Compound, Space group, Case, Functional, Remark, Result, expt.
monoclinic ordered Sn0.375Ge0.5625Si0.0625, Cm, "neutral Ge monovacancy (V_Ge) (site 9 of 9), 32-atom cell, from the pure elements", TPSS, doubtful: it includes the strain energy of another functional's geometry, ΔE_f 1.05 eV, -
hexagonal Zr4AsN2S (11-20), P-6m2, 6.8 Å film, LDA, -, vacuum work function 3.68 eV, -
monoclinic TiSnTaS6, Cm, "neutral S self-interstitial (S_i), 27-atom cell", r2SCAN, -, electronic DOS in a window of about ±0.4 eV centered on the Fermi energy 0.353 states/eV per atom, -
La2Sn2O7 pyrochlore, -, "substitutional Ca impurity at the La site (Ca_La), 1 in 8", r2SCAN+D3(BJ)-ATM, -, substitution energy 3.84 eV, -
Ta2RuFe3, P63/mmc, "neutral Ru-on-Fe antisite, 36-atom cell", PBEsol, doubtful, electronic DOS in a window of about ±0.4 eV centered on the Fermi energy 1.177 states/eV per atom; spin polarization near E_F -0.30 %; cell spin magnetic moment 4.117 μ_B; largest on-site spin moment 1.010 μ_B, -
rhombohedral NiTe, R3m, "substitutional Se impurity at the Te site (Se_Te), 1 in 15", optB88-vdW, doubtful: it includes the strain energy of another functional's geometry, substitution energy -0.10 eV, -
rhombohedral Sc2Co3Al, R-3m, -, PBEsol, -, electronic DOS in a window of about ±0.4 eV centered on the Fermi energy 1.263 states/eV per atom, -
full-Heusler NbNi2Sn (110), -, 8.7 Å film, r2SCAN+rVV10, -, vacuum work function 4.61 eV, -
tetragonal Ca2PdCu4Ge3, P-4m2, "neutral Ge self-interstitial (Ge_i), 30-atom cell, from the pure elements", vdW-DF2, doubtful: it includes the strain energy of another functional's geometry, ΔE_f 3.18 eV, -
LaYCN2O2, P3m1, "neutral O vacancy (next to 1 La and 3 Y), 28-atom cell, from the pure elements", SevenNet-l3i5 (machine-learned potential), -, ΔE_f 5.77 eV, -
SrLaRh2N2, P-4m2, "P substituting for N, 1 in 8", PBEsol, -, substitution energy 1.31 eV, -
AgPS, Pnma, "(100) surface, 17.7 Å film", optB88-vdW, -, CBM depth below vacuum 4.58 eV, -
tetragonal U2Ru2Sn (100), P4/mbm, 11.2 Å film, PBEsol+SOC, doubtful: it includes the strain energy of another functional's geometry, surface formation energy 1.86 J/m², -
hexagonal ordered K2Mg0.5Cd0.5Sn, P-6m2, "substitutional Sr impurity at the K site (Sr_K) (next to 4 K, 3 Mg and 4 Sn), 1 in 16", r2SCAN, -, a 5.264 Å; c 11.98 Å; average of the 11 shortest interatomic distances from the doping site 3.681 Å; atomic volume change ΔΩ/Ω_0 -0.619 %, -
hexagonal Ca2LaGa6 (10-10), P6/mmm, 6.4 Å film, WC, -, electronic DOS in a window of about ±0.2 eV centered on the Fermi energy 0.893 states/eV per atom, -
cubic RuPd7, Fm-3m, "substitutional Mo impurity at the Ru site (Mo_Ru), 1 in 4", r2SCAN, doubtful, substitution energy -0.81 eV, -
tetragonal Ba2CuBiO6, I4/mmm, "neutral Cu monovacancy (V_Cu), 40-atom cell", r2SCAN, "doubtful: the moment doesn't fit the electron count, so bands are partly filled on this k-mesh", cell spin magnetic moment 2.745 μ_B; largest on-site spin moment 0.386 μ_B, -
Cu2Zn3, Fdd2, -, PET-OMAD-S (machine-learned potential), -, ΔH_f -0.08 eV/atom, Cu2Zn3 (phase not stated): formation enthalpy = -0.139 eV/atom (298 K)
tetragonal WPd4 (001), I4/m, 5.7 Å film, HSE06, -, calculated band gap 0.00 eV, -
trigonal TaWSe2Te2, P3m1, -, r2SCAN+rVV10+SOC, -, electronic DOS in a window of about ±0.4 eV centered on the Fermi energy 0.374 states/eV per atom, -
monoclinic Ni2ZnSn3Pb, Cm, -, r2SCAN, -, avg. distance from Sn to its 4 NNs 2.700 Å; avg. distance from Pb to its 4 NNs 2.774 Å, -
hexagonal Zr6Ga2P, P-62m, -, AM05, -, electronic DOS in a window of about ±0.4 eV centered on the Fermi energy 0.944 states/eV per atom, -
rhombohedral Sc6AlN7, R-3m, -, optB86b-vdW, -, calculated energy separation between the highest filled and lowest empty states 0.071 eV, -
Ti3Ru2Pt, P4/mmm, "(101) surface, 5.9 Å film", HISS, -, calculated band gap 0.00 eV, -